r2SCAN gives orthorhombic TiMoPd6 (Pmm2, orthorhombic) a cell volume per atom of 14.8 Å³ per atom. r2SCAN+rVV10 gives monoclinic Na2La2PaSe6 (C2/m, monoclinic) a formation energy from the elements of -1.88 eV per atom. r2SCAN gives monoclinic MgPd4Bi (C2/m, monoclinic) a Fermi-level density of states g(E_F) in the presence of SOC of 0.44 per eV per atom. r2SCAN gives cubic Gd3In (Pm-3m, cubic) an EFG V_zz (Gd) of 5.71 ×10²¹ V/m², an EFG asymmetry parameter η at the Gd site of 0.00, a Gd NQCC (absolute value) of 175 MHz, a max. NQR freq. (Gd) of 87.7 MHz and an EFG V_zz (In) of 0.00 ×10²¹ V/m².